Simulation summary

With r2SCAN, we obtain for hafnium on the zirconium site in barium zirconium tantalum oxide Ba3Zr2TaO9 (#164) (1 in 4) a unit-cell parameter a of 5.887 Å, a c lattice constant of 7.211 Å, a mean distance between the dopant and its 6 nearest neighbours of 2.096 Å and a ΔV/V (per-atom volumes) of -0.339 %. Calculations on a (110) thin film of Ca-Y-Pt compound CaYPt2 (about 10 Å thick (on the ordered crystal's own axes)) with PBEsol yield a unit-cell parameter a of 5.764 Å, a lattice constant b of 10.56 Å, a nearest-neighbor distance averaged over all atoms of 2.795 Å and a distance between the outermost atomic planes of 8.838 Å.